compound & symmetry & theory & density of electronic states g(E) within roughly 0.4 eV on either side of the Fermi level [states/eV per atom] \\
\hline
PtPdSi2 & Pmc21 & DFT (PBEsol) & 0.255 \\
Sn3Ge2Si & P3m1, #156 & DFT (r2SCAN) & 0.037 \\